Calculated properties

At the r2SCAN molecular dynamics level, the recoil ejection of Mo from the surface of monolayer of MoS2, then modified (S replaced by 2 O: 5.7 per nm²) (kick along the outward normal to the Mo atom, which has 3 Mo-S and 3 Mo-O bonds to the surface and lies 3.67 Å below the highest atom, 1.40 nm² cell at 0 K) (remark: not checked against measurements) shows an outward E_kin of Mo after escape (estimate for 16.57 eV recoil) of 0.74 eV and an outward E_kin of Mo after escape (estimate for 18.71 eV recoil) of 3.21 eV.